Calculated properties

Ti_Cu substitutional defect at the Σ5(310)[001] STGB in fcc Cu, uniaxial tensile strain along the GB normal at 0 K with fixed transverse dimensions, one titanium atom per 0.20 nm² of GB, bicrystal of 40 sites, 3.6 Å wide at its narrowest, 12 Å between GBs, strain measured from the undoped bicrystal's length by r2SCAN meta-GGA (remark: not fully relaxed) -> radius of the largest void, to the nearest nucleus (at 21% strain) 2.7 Å, largest lateral slip between neighbouring atoms (at 21% strain) 1.2 Å